First-principles data

| Formula | Symmetry | Case | Functional | Remark | Result | expt. |
|---|---|---|---|---|---|---|
| Ba2SiS4 | P21/m | (010) surface | r²SCAN+rVV10 | - | surface energy 0.5 J/m2 | - |
| Cd2ScSbO6 | P21/c | - | HSE06 | - | calculated band gap 3.7 eV | - |
| diniobium carbide | P-3m1 | isolated Ir solute atom | r2SCAN | - | heat of solution of Ir 0.96 eV; heat of solution of Ir at saturation 2.16 eV; change of volume by one atom of Ir -4.7 Å³ | - |
| perovskite potassium nickel trifluoride | - | - | r2SCAN | - | net moment 0.0 μB/atom | - |
| Ca12Fe8Zr8GeSi3O48 | I-4 | - | r²SCAN+U | - | calculated least direct gap 3.27 eV; calculated band gap with spin-orbit coupling 3.27 eV | - |
| CuMg2GaS4 | I-42m | - | r2SCAN | - | shear modulus 27 GPa; Young's modulus 71 GPa | - |
| AgBSe2 | I-42d | Co_B | the study of a defect (r²SCAN, against HSE06's band edges) | - | defect's formation energy in mid-gap, under the growth that favours it -0.39 eV | - |
| Hf9W4Fe | P63/mmc | - | r2SCAN | - | bulk modulus 145 GPa | - |
| mullite-type PbAlO(BO3) | - | - | r2SCAN | - | shear modulus 53 GPa; Young's modulus 133 GPa | - |
| smirnite (Bi2O2(TeO3)) | - | Po_Bi | the study of a defect in HSE06 (with r²SCAN+rVV10's lattice and size correction) | - | defect's acceptor level by HSE06, above the valence-band top 2.68 eV; defect's deepest level by HSE06, from the nearer band edge 0.61 eV; dopant donor level below the conduction-band bottom, by HSE06 0.61 eV | - |
| Fe5Ir7 | Cmmm | neutral Fe vacancy | r2SCAN | - | change of the net moment by a vacancy 3.66 μB | - |
| In4SnS8 | R3m | - | HSE06 | - | calculated band gap 1.3 eV | In4SnS8 (cubic, Fd-3m): optical gap 2.08 eV (powder, 298 K, diffuse reflectance Tauc plot) |
| Ti6Ni7Ga16(331) slab | Fm-3m | no spin | r2SCAN | - | surface energy 1.5 J/m2 | - |
| cobalt orthogermanate | Fd-3m | - | r²SCAN+U | - | density 5.84 g/cm³; energy above competing phases -15 meV/atom | - |
| Bi4As2Se3 | P-3m1 | start: HSE06 | G₀W₀@HSE06 | - | least direct gap by G0W0 from HSE06 0.47 eV; excess of the least direct gap over the band gap by G0W0 from HSE06 0.00 eV | - |
| Cu2Al2TeS3 | C2 | - | r²SCAN+rVV10 | - | shear modulus 34 GPa; Young's modulus 90 GPa | - |
| Ag3Sn3Ge2P6 | I-43m | - | r2SCAN | - | shear modulus 31 GPa; Young's modulus 79 GPa | - |
| AgHg2BSe4 | I-4 | - | r²SCAN+rVV10 | - | volume 24 Å³/atom | - |
| SnSe3 | P21/m | - | r²SCAN+rVV10 | - | volume 27 Å³/atom | - |
| Ti6ON2 | P-31m | - | r²SCAN+rVV10 | - | density 5.02 g/cm³; energy above competing phases 15 meV/atom; cohesive energy 6.33 eV/atom; states at Fermi level 0.68 per eV per atom | - |
| antiperovskite La3AlN | Pm-3m | - | r2SCAN | - | volume 26 Å³/atom | - |
| Ta2CrRe | Fm-3m | - | r2SCAN | - | bulk modulus 245 GPa | - |
| HoRhIn(11-21) slab | P-62m | - | r2SCAN | on the RhIn side of (11−21), O next to Ho, H to Ho and Rh | barrier to splitting adsorbed H2O in r2SCAN 0.14 eV; energy of H2O's fragments side by side in r2SCAN -2.15 eV; transition-state energy for splitting H2O in r2SCAN -0.783 eV | - |
| A15 V3Ge | Pm-3n | - | r2SCAN | the magnetic order is undecided | net moment 0.1 μB/atom | - |
| PdGa6 | Cmcm | (110) surface | RPBE | relaxed again to an a axis 12% longer than its try's | adsorption energy of H by RPBE 0.33 eV | - |
| CaLaCo4As4 | P4/mmm | - | r2SCAN | - | density 7.07 g/cm³; energy above competing phases 33 meV/atom; cohesive energy 4.32 eV/atom; states at Fermi level 0.49 per eV per atom | - |
| NiAsO4 | I41md | - | r²SCANh | - | largest atomic moment 1.04 μB; magnetisation 0.21 T; lead of parallel spins over the best other order 37 meV per magnetic atom | - |
| Sc4Ag3Zn | P4/mmm | V_Sc^0, Sc-rich | r2SCAN | - | defect formation energy 2.0 eV | - |
| SrNi2Ga5 | Immm | - | r2SCAN | - | shear modulus 52 GPa; Young's modulus 127 GPa | - |
| Ba24CrSi7O40(110) slab | I-4m2 | - | r2SCAN | - | surface energy 0.8 J/m2 | - |
| InAsS | Pnma | - | vdW-DF3-opt2 | - | energy of formation -0.3 eV/atom | - |
| RhPt3(111) slab | I4/mmm | - | r2SCAN | - | work function 5.3 eV | - |